Crystal & System & Method & Remark & Result \\
\hline
surface reaction SiF(CH3)2_ads → Si(CH3)2_ads + F_ads on single-crystal Ru(0001) & - & harmonic transition-state theory on rev-vdW-DF2 & this method missed its lab check on barriers & log10 of the forward rate constant in s⁻¹ (200 °C) 3.9; log10 of the forward rate constant in s⁻¹ (300 °C) 5.5; log10 of the forward rate constant in s⁻¹ (400 °C) 6.6; log10 of the backward rate constant in s⁻¹ (300 °C, per site at unit coverages) 10.1 \\
the reaction Ta(NH)Cl4* → TaNCl4* + H* on N-terminated ε-TaN(10-11) & - & harmonic transition-state theory on optB88-vdW//rev-vdW-DF2 & the same calculation in rev-vdW-DF2 missed its lab check on barriers; a bond is so stretched that an adsorbate may be little more than its pieces; the barrier may be far too high, as the path may not begin at the reactant's lowest pose & log10 of the forward rate constant in s⁻¹ (200 °C) -8.1; log10 of the forward rate constant in s⁻¹ (300 °C) -4.5; log10 of the forward rate constant in s⁻¹ (400 °C) -2.0 \\
the reaction CH2CHCHCH2* → CH2CHCHCH* + H* on Si-terminated C54-TiSi2(111) & - & harmonic transition-state theory on optB88-vdW//rev-vdW-DF2 & the same calculation in rev-vdW-DF2 missed its lab check on barriers & log10 of the forward rate constant in s⁻¹ (200 °C) 3.1; log10 of the forward rate constant in s⁻¹ (300 °C) 4.8; log10 of the forward rate constant in s⁻¹ (400 °C) 6.0; log10 of the reaction probability per collision from the gas (300 °C) -3.0 \\
reaction RhCp(CO)2* + O* → Rh(cyclo[CCHCHCHCH])(CO)2* + OH* on Rh(111) precovered with 5.1 O per nm² & 1.57 nm² cell & harmonic transition-state theory on RPBE//rev-vdW-DF2 & may be too fast, as any rise to the separated fragments isn't counted & log10 of the forward rate constant in s⁻¹ (200 °C, per site at unit coverages) -7.3; log10 of the forward rate constant in s⁻¹ (300 °C, per site at unit coverages) -3.8; log10 of the forward rate constant in s⁻¹ (400 °C, per site at unit coverages) -1.3 \\
the reaction acac* + NH3* → Hacac* + NH2* on Mo(321) & Hacac: acetylacetone (enol), acac: acetylacetonate & harmonic transition-state theory on rev-vdW-DF2 & this method missed its lab check on barriers & log10 of the forward rate constant in s⁻¹ (200 °C, per site at unit coverages) 3.5; log10 of the forward rate constant in s⁻¹ (300 °C, per site at unit coverages) 4.9; log10 of the forward rate constant in s⁻¹ (400 °C, per site at unit coverages) 5.9; log10 of the backward rate constant in s⁻¹ (300 °C, per site at unit coverages) 5.2 \\
reaction cyclo[CH(SiCl2)CHCHCHCH]* → (Cp)* + SiCl2* on Ni/Si-terminated NiSi(010) (axes b < a < c) & - & harmonic transition-state theory on r2SCAN+rVV10//rev-vdW-DF2 & the same calculation in rev-vdW-DF2 missed its lab check on barriers & log10 of the forward rate constant in s⁻¹ (200 °C) 2.4; log10 of the forward rate constant in s⁻¹ (300 °C) 4.2; log10 of the forward rate constant in s⁻¹ (400 °C) 5.5; log10 of the backward rate constant in s⁻¹ (300 °C, per site at unit coverages) 1.2 \\
surface reaction C2H5_ads → C2H4_ads + H_ads on single-crystal Ir(111) & - & harmonic transition-state theory on r2SCAN+rVV10//rev-vdW-DF2 & the same calculation in rev-vdW-DF2 missed its lab check on barriers & log10 of the forward rate constant in s⁻¹ (200 °C) 9.7; log10 of the forward rate constant in s⁻¹ (300 °C) 10.2; log10 of the forward rate constant in s⁻¹ (400 °C) 10.6; log10 of the backward rate constant in s⁻¹ (300 °C, per site at unit coverages) 6.5 \\
the reaction CH2OH* → HCHO* + H* on Al-terminated RuAl(100) & - & harmonic transition-state theory on RPBE//rev-vdW-DF2 & - & log10 of the forward rate constant in s⁻¹ (200 °C) 7.6; log10 of the forward rate constant in s⁻¹ (300 °C) 8.5; log10 of the forward rate constant in s⁻¹ (400 °C) 9.1; log10 of the backward rate constant in s⁻¹ (300 °C, per site at unit coverages) 4.2 \\